First-principles data

trigonal elemental selenium [#154], As_Se, 1 out of 27 | r²SCAN+D3(BJ) | substitutional energy: 0.32 eV
Sn4S7Se [Pm], Sb substituting for Sn (site 4 of 4), 1 in 8 | PET-OMat-S+D3(BJ) (machine-learned potential) | substitutional energy: 0.96 eV
(010) Ge2SiN4 surface [#11], slab thickness = 6.0 Å | HSE06@PBE | calculated minimum direct energy gap: 2.590 eV
6R-lead diiodide [#166], two-dimensional structure, N = 4 layers | HSE06 | E_vac − E_CBM: 3.65 eV